Simulation summary

Task: estimate the r²SCAN+rVV10 result for the (1-11) face of Au1 Bi1 Cl6 (P-1) (Cl termination above a half-occupied layer of Au and 3 Cl, from the bulk band edges).
Answer: electron affinity 6.25 eV

Q: What does r2SCAN give for the (112) face of O12 Y4 Zr3 (P-1) (O termination above O and 4 O)?
A: The filled surface states above valence top is 0.31 eV and the tensile surface stress averaged over directions is 2.9 N/m.